Calculated properties

We ran hybrid DFT (HSE06) on a nearest-neighbor Zr_Al–Zr_Al pair in AlN (most stable geometry for each charge state) (remark: the spin is unsure; its two charges lie on unlike sites or axes; not checked against measurements) and found that its (+/0) level relative to the valence band maximum is 4.03 eV, its pressure coefficient of the (+1/0) transition level relative to the valence band maximum is -2 meV/GPa and its linear pressure coefficient of E_CBM − ε(+1/0) is 46 meV/GPa.

When the F-43m phase of BP with C-for-B substitution at 3.12% of the B positions (doping level 1.3×10²¹ cm⁻³) (periodic charge-neutral doping, pristine r2SCAN lattice constants, SOC not included) is calculated with DFT (r2SCAN) (remark: not checked against measurements), the VBM shift upon doping, with host-core alignment is -0.077 eV, the retained spectral weight at the valence band maximum (VBM) is 98 %, the carbon character of the valence band edge is 1.1 %, the conduction-band shift ΔEc relative to the undoped crystal, aligned at the host cores is -0.122 eV, the Bloch character retained by the conduction band edge is 94 % and the C character of the CBM is 4.1 %.

We ran r2SCAN+rVV10 on the etch step (*O)SiCl3 + HF(g) → *OH + SiCl3F(g) (HF breaking the last Si-O back bond; once the site has reacted with 2 HCl) on α-cristobalite SiO2(101) with a surface chlorine density of 4.9 nm⁻² (1.63 nm² surface cell) and found that its E_HOMO of the reacted slab (E_vac = 0, any gas product removed) is -8.51 eV, its E_LUMO − E_vac of the slab (after the step, any gaseous product desorbed) is -1.81 eV and its change in outward dipole moment per cell after the reaction step and removal of any gaseous product, relative to the surface before the step is -0.10 e Å.

We ran PBE0-D3(BJ) on r2SCAN+rVV10 geometries on one N2 molecule in glassy GeO2 (site of lowest insertion energy in one supercell, nearest atom of the unperturbed glass 2.89 Å from its center, tightest contact N–O 2.94 Å) (remark: not checked against measurements; a learned potential made the glass) and found that its E(host + dissolved gas) − E(host) − E(free gas) is -0.21 eV.